Computed values

At the r2SCAN meta-GGA level, the (110) surface of CsCl-type SiCo (Pm-3m) (13.8 Å film) shows a density of electronic states g(E) within roughly 0.2 eV on either side of the Fermi level of 0.229 states/eV per atom, a degree of spin polarisation around EF of 14.39 % and a highest spin moment of any atom of 0.951 Bohr magnetons. According to DFT (PBEsol), the (100) surface of MnP-type PtGe (Pnma) (8.6 Å film) (remark: doubtful) has a density of electronic states g(E) within roughly 0.2 eV on either side of the Fermi level of 0.409 states/eV per atom. At the DFT (PBE) level, L1₁-ordered PtCu shows a density of electronic states g(E) within roughly 0.2 eV on either side of the Fermi level of 0.440 states/eV per atom and a mean Fermi speed of 7.286 10⁵ m/s. According to optB86b-vdW, the CaCo2Ge2 (1 0 1) surface (I4/mmm) (film thickness 11.1 Å) has a density of electronic states g(E) within roughly 0.2 eV on either side of the Fermi level of 0.697 states/eV per atom. According to DFT (PBE), PtSeTe (P3m1) has a density of electronic states g(E) within roughly 0.2 eV on either side of the Fermi level of 0.332 states/eV per atom. According to vdW-DF-cx, a nanosheet of ZnGeSb2 (P-4m2) (number of layers: 1) has a density of electronic states g(E) within roughly 0.2 eV on either side of the Fermi level of 0.284 states/eV per atom. At the DFT (PBE) level, the MnP-type NiSi (0 0 1) surface (Pnma) (film thickness 5.5 Å) shows a density of electronic states g(E) within roughly 0.2 eV on either side of the Fermi level of 0.647 states/eV per atom. According to RPBE, the MoSi2-type Ti2Zn (1 1 0) surface (I4/mmm) (film thickness 6.4 Å) has a density of electronic states g(E) within roughly 0.2 eV on either side of the Fermi level of 1.562 states/eV per atom. At the DFT (PBE) level, the (100) surface of GaSb (I-4m2) (13.9 Å film) shows a density of electronic states g(E) within roughly 0.2 eV on either side of the Fermi level of 0.445 states/eV per atom. At the DFT (PBEsol) level, the Ga2InAsSb2 (1 0 0) surface (I-4m2) (film thickness 11.0 Å) shows a density of electronic states g(E) within roughly 0.2 eV on either side of the Fermi level of 0.389 states/eV per atom. According to r2SCAN meta-GGA, Pd4S (P-421c) has a density of electronic states g(E) within roughly 0.2 eV on either side of the Fermi level of 0.507 states/eV per atom. According to DFT (PBEsol), a nanosheet of ZrSnSe4 (P2/m) (number of layers: 1) has a density of electronic states g(E) within roughly 0.2 eV on either side of the Fermi level of 0.212 states/eV per atom. According to DFT (PBE), hcp Cu (P63/mmc) has a density of electronic states g(E) within roughly 0.2 eV on either side of the Fermi level of 0.325 states/eV per atom and a mean Fermi speed of 9.610 10⁵ m/s. At the DFT (PBEsol) level, the ThCr2Si2-type BaRh2As2 (1 0 1) surface (I4/mmm) (film thickness 11.5 Å) shows a density of electronic states g(E) within roughly 0.2 eV on either side of the Fermi level of 0.515 states/eV per atom. According to WC, the Mn3Ge (1 1 1) surface (Pm-3m) (film thickness 4.1 Å) has a density of electronic states g(E) within roughly 0.2 eV on either side of the Fermi level of 0.940 states/eV per atom, a degree of spin polarisation around EF of 30.47 % and a highest spin moment of any atom of 0.926 Bohr magnetons. At the r2SCAN meta-GGA level, Ge-IV shows a density of electronic states g(E) within roughly 0.2 eV on either side of the Fermi level of 0.154 states/eV per atom. At the DFT (PBEsol) level, LaFe2AsN (Cmcm) shows a density of electronic states g(E) within roughly 0.2 eV on either side of the Fermi level of 0.598 states/eV per atom. According to DFT (PBE), the CsCl-type RuAl (1 1 0) surface (film thickness 17.0 Å) has a density of electronic states g(E) within roughly 0.2 eV on either side of the Fermi level of 0.902 states/eV per atom. According to DFT-LDA, the Ni2In3 (0001) surface (P-3m1) (film thickness 10.6 Å) has a density of electronic states g(E) within roughly 0.2 eV on either side of the Fermi level of 0.483 states/eV per atom. At the DFT (PBE) level, the Ag3Cd (0001) surface (P6_3/mmc) (film thickness 7.1 Å) shows a density of electronic states g(E) within roughly 0.2 eV on either side of the Fermi level of 0.315 states/eV per atom. At the WC level, the HfCoNiSi2 (0 1 0) surface (C2/m) (film thickness 5.5 Å) shows a density of electronic states g(E) within roughly 0.2 eV on either side of the Fermi level of 0.914 states/eV per atom. At the DFT (PBE) level, the VAlO3 (0001) surface (R-3) (film thickness 4.5 Å) shows a density of electronic states g(E) within roughly 0.2 eV on either side of the Fermi level of 0.898 states/eV per atom, a degree of spin polarisation around EF of 100 % and a highest spin moment of any atom of 1.943 Bohr magnetons. According to DFT (PBEsol), the AuCuSn8 (0 1 0) surface (C222) (film thickness 17.4 Å) (remark: doubtful) has a density of electronic states g(E) within roughly 0.2 eV on either side of the Fermi level of 0.497 states/eV per atom. At the DFT (PBEsol) level, MgFe2O3 (I4/mmm) shows a density of electronic states g(E) within roughly 0.2 eV on either side of the Fermi level of 0.330 states/eV per atom, a degree of spin polarisation around EF of -95.45 % and a highest spin moment of any atom of 3.407 Bohr magnetons. At the DFT (PBE) level, CoAg (R-3m) shows a density of electronic states g(E) within roughly 0.2 eV on either side of the Fermi level of 0.990 states/eV per atom, a mean Fermi speed of 3.489 10⁵ m/s, a degree of spin polarisation around EF of -70.91 % and a highest spin moment of any atom of 1.798 Bohr magnetons. At the SCAN level, a (001)-oriented slab of TaC (around 9 angstroms thick, outermost tantalum swapped out for zirconium) shows a density of electronic states g(E) within roughly 0.2 eV on either side of the Fermi level of 0.234 states/eV per atom. At the LDA+SOC level, a (111) film of Au (about 12 Å thick) shows a density of electronic states g(E) within roughly 0.2 eV on either side of the Fermi level of 0.319 states/eV per atom. According to DFT (PBE), a (001)-oriented slab of WGeSi (t_film ≈ 12 Å, surface ∥ parent {110}_tet, Ta replacing the outermost Ge) has a density of electronic states g(E) within roughly 0.2 eV on either side of the Fermi level of 0.440 states/eV per atom. According to RPBE, L10 AuCu (P4/mmm) has a density of electronic states g(E) within roughly 0.2 eV on either side of the Fermi level of 0.265 states/eV per atom and a mean Fermi speed of 13.24 10⁵ m/s. At the r2SCAN meta-GGA level, the V2RuCoGe2 (1 0 0) surface (Pmn2_1) (film thickness 7.6 Å) shows a density of electronic states g(E) within roughly 0.2 eV on either side of the Fermi level of 0.849 states/eV per atom. At the DFT (PBE) level, the L10-ordered MnGa (1 1 0) surface (film thickness 3.8 Å) shows a density of electronic states g(E) within roughly 0.2 eV on either side of the Fermi level of 1.043 states/eV per atom, a degree of spin polarisation around EF of -61.76 % and a highest spin moment of any atom of 3.365 Bohr magnetons. At the DFT (PBEsol) level, a (0001) film of NbSi2 (about 9 Å thick) shows a density of electronic states g(E) within roughly 0.2 eV on either side of the Fermi level of 0.764 states/eV per atom.